DFT results

With HSE06 at r2SCAN's lattice, we obtain for N on O's site next to Si on Hf's site in HfZrO4 (Pc) (polar orthorhombic phase, Hf and Zr in alternate (001) planes, charge -1, at a 4-fold site of O, C1 symmetry, local vibrational mode: the highest of 3, mainly a stretch of Si-N) (remark: its lab check passed, but had no case like this) a harmonic frequency ω of 1007 cm^-1. Calculations on D0₂₃-ZrAl3(110) (Al-terminated) with an adlayer of Cl atoms (1.47 nm² of surface per periodic cell) with optB88-vdW//rev-vdW-DF2 (remark: not checked against measurements; the surface itself rearranges; at best metastable in rev-vdW-DF2; may be far too high, as forms that rebuild the surface were set aside) yield an integral formation energy per adsorbate at 11.6 nm⁻², referred to gaseous Cl2 of -2.09 eV. With RPBE + harmonic transition-state theory on rescaled rev-vdW-DF2 geometries and vibrations, we obtain for outward P diffusion at Al3Sc(111) (Al/Sc termination) (1.1 at./nm² of P, subsurface-to-surface migration between the most stable sites, starting depth up to 2.15 Å) (remark: not checked against measurements; a host atom moved far off its site; metastable, as a structure with a displaced host atom lies over 1 eV lower; the saddle leads to a state with a displaced host atom) a base-10 logarithm of the rate constant in s⁻¹ at 200 °C of 11.6, a base-10 logarithm of the rate constant in s⁻¹ at 300 °C of 11.8 and a base-10 logarithm of the rate constant in s⁻¹ at 400 °C of 12.0. With r2SCAN ΔSCF, we obtain for a Ga atom (with a share of the trapped electrons; neighbours O at 1.83, 1.91 and 1.97 Å; nearest metal Zn at 2.34 Å; 4.07 Å from the defect) at interstitial H (charge -1; as a hydroxyl; nearest metals Zn at 2.2 Å, Zn at 2.3 Å, Zn at 2.4 Å, Zn at 2.5 Å and Zn at 2.8 Å) in amorphous Ga-Zn mixed oxide with a molar Ga-to-Zn ratio of 1:1 (remark: not checked against measurements; a learned potential made the glass; metals trap two of the electrons; includes a lasting rearrangement of the glass; without the cell's charged background, about 0.2 eV higher per unit of positive charge) a Ga 2p core-level binding energy shift relative to the Ga average in the defect-free film of -0.51 eV. With HSE06 hybrid DFT, we obtain for Ag on Al's site in α-Al2O3 (R-3c) (charge -1, spin 1/2, about C1 symmetry, nucleus: O with 3 Al at 1.81 to 1.95 Å and 1 Ag at 2.02 Å, 2.02 Å from the atom with the most spin) a ¹⁷O isotropic hyperfine coupling constant of -55.5 MHz, a ¹⁷O dipolar hyperfine coupling T (A∥ = a_iso + 2T) of -26.4 MHz, a local spin population from Voronoi analysis of 0.148 electrons, a PAW-sphere s spin population of the atom of 0.007 electrons and a site-projected net spin of p character (PAW sphere) of 0.129 electrons. Calculations on the complex formed by a vacant phosphorus site and a substitutional tellurium impurity at the phosphorus site in gallium phosphide (GaP) (charge +1, spin 1/2, about C1 symmetry, nucleus: P with 4 Ga at 2.35 to 2.38 Å, 2.38 Å from the atom with the most spin) with r2SCAN on HSE06 geometries (remark: this charge is never the stable one; the isotropic part lacks core polarization) yield an isotropic ³¹P hyperfine coupling constant of 95.0 MHz and an axial hyperfine parameter b of phosphorus-31 (with A∥ = a + 2b) of 14.6 MHz. Calculations on the complex formed by hydrogen at an interstitial site and a substitutional niobium impurity at the hafnium site in monoclinic hafnium oxide (P2_1/c, no. 14) (C1-symmetric defect with net charge -1) with HSE06 at r2SCAN's lattice yield a H–Nb bond length at the defect of 1.764 Å. With PBE0-D3(BJ) on r2SCAN+rVV10 geometries, we obtain for the reaction In-O + HCl → In-Cl + H-O of one molecule with one In-O bond in amorphous In2O3 (at one 2.27 Å bond picked as typical, with the attacked In bonded to 5 O, and the leaving O to 4 In at angles of 89°, 92° and 115° to the bond) (remark: the same calculation in r2SCAN+rVV10 missed its lab check on reaction energies; a learned potential made the glass; other bonds change too; the search is unsure in glasses with a metal; the molecule falls apart with no barrier) an energy change on reaction, starting from the free gas and the gas-free glass (negative when favoured) of 0.83 eV.